Calculated properties

We ran rev-vdW-DF2 on sulfur substituting for selenium (S_Se) (next to 3 Sb) in GeSb2Se4 [R3m] (1 out of 16) and found that its calculated maximum gap around the Fermi energy is 0.236 eV and its calculated occupied-unoccupied gap is 0.236 eV.
As measured, undoped GeTe (R3m) has an optical gap of 0.8 eV (crystalline, approximate absorption edge, probably Burstein-shifted above the true gap). We ran DFT (PBEsol) on a neutral germanium-on-tellurium antisite defect (Ge_Te) in rhombohedral GeTe (biaxially strained by +1.6% in the (0001) plane, cell of 32 atoms) and found that its calculated maximum gap around the Fermi energy is 0.280 eV and its calculated occupied-unoccupied gap is 0.000 eV.